Calculated properties

The reaction H* + H* → H2(g) (recombinative desorption) at two neighbouring top atoms (C-H and C-H) on H-covered diamond(111) (0.88 nm² cell) was studied in r2SCAN+rVV10, where its change in the cell's outward dipole (at the transition state, from the surface before the step) equals -0.20 e Å and its change in the cell's outward dipole (after the step, with any gaseous product gone, from the surface before the step) equals -0.13 e Å.

The band of the Si-H stretch of SiH bonded to three Si (2 modes per cell) at the reacting site after the step SiH3CH3(g) → SiH2CH3* + H* (at two bonded surface atoms (bare Si and bare Si)) on otherwise H-terminated Si(110) (1.3 nm² cell) was studied in rev-vdW-DF2 (remark: not checked against measurements; the product may have lower forms), where its infrared intensity (per cell, field normal to the surface) equals 16 km/mol.

Within rev-vdW-DF2, the reaction Al(C2H5)3* + RuCl2(CO)3* → Al(C2H5)3Cl* + RuCl(CO)3* on the Al-terminated RuAl(100) surface (remark: this method missed its lab check; only an estimate, as no saddle converged) is found to have an activation barrier from the separately adsorbed reactants of 0.19 eV.

the gas-phase reaction ZrCl3I → ZrCl2I + Cl was studied in a collision-limit estimate on ωB97M(2)//PBE0-D3(BJ) (remark: not checked against measurements), where its log10 of an upper bound on the high-pressure rate constant in s⁻¹ (200 °C) equals -34.8, its log10 of an upper bound on the high-pressure rate constant in s⁻¹ (300 °C) equals -25.8 and its log10 of an upper bound on the high-pressure rate constant in s⁻¹ (400 °C) equals -19.4.

Within ωB97M-V//ωB97X-D3(BJ), the gas-phase dissociation Te(SiMe3)Cl⁻ → TeCl + SiMe3⁻ (remark: not checked against measurements) is found to have a dissociation energy at 0 K of 3.72 eV.

Within LDA, anatase-type TiO2 containing 1 oxygen vacancy and 2 Ti-site Sc for every 8 formula units (lowest arrangement found, stress-free, space group P1, the ideal anatase cell's axes a ≤ b) (remark: the same calculation in r2SCAN+rVV10 missed its lab check; the anatase cell is probably only metastable; the anatase cell is partly reconstructed) is found to have a soft-mode frequency along a of 402 cm-1, a soft-mode frequency along b of 351 cm-1, a soft-mode frequency along c of 55 cm-1, a soft-mode share of the ionic permittivity along a of 0.21, a soft-mode share of the ionic permittivity along b of 0.12 and a soft-mode share of the ionic permittivity along c of 0.10.

NO* → N* + O* on Rh(111) was studied in rev-vdW-DF2 (remark: not checked against measurements), where its reaction energy (each species adsorbed separately) equals -0.97 eV.

Within r2SCAN+rVV10, wurtzite AlN with substitutional Be (2.08% of cations) and substitutional O (2.08% of anions) (stress-free, one quasi-random Al47BeN47O cell, uniform polarization reversal through the layered hexagonal structure) (remark: not checked against measurements) is found to have a switching barrier of 225.8 meV per formula unit, an energy of the reversed state relative to the start, with the dopants left in place of 0.0 meV per formula unit and a spontaneous polarization (half the charge switched along c) of 134.7 μC/cm².

the gas-phase dissociative ionization e⁻ + Co(CO)2(NO)(NCMe) → Co(CO)2(NO) + MeCN⁺ + 2 e⁻ (NCMe: acetonitrile) was studied in r2SCAN-D4//ωB97X-D3(BJ) (remark: not checked against measurements), where its thermochemical threshold energy at 0 K equals 12.84 eV.

Within ωB97M-V/SMD//B3LYP-D4 with no outer waters, [In(C3H4N2)(H2O)5]³⁺ in aqueous solution (octahedral, singlet, ligand bound by 1 ring N, protonated at ring N; ligand, in any protonation state: pyrazole) (remark: a structure keeps a stray imaginary mode) is found to have a Wiberg bond order from In to the ligand's ring N of 0.44, a lowest Wiberg bond order from In to water of 0.30 and a highest Wiberg bond order from In to water of 0.32.

Within TASK, an O_3≡Si• defect near the SiO2/Si(001) interface (model 2) (2.6 Å into the amorphous SiO2 from interface 1) (remark: one site in one model; shallow levels aren't counted) is found to have a stable charge across the gap of Si of 0.00 e.

Within DD-RSH-CAM, a hafnium substitutional on aluminum in alpha-Al2O3 (R-3c, no. 167) (remark: this method missed its lab check on levels) is found to have an emission width at 300 K (hole capture at charge 0) of 0.80 eV.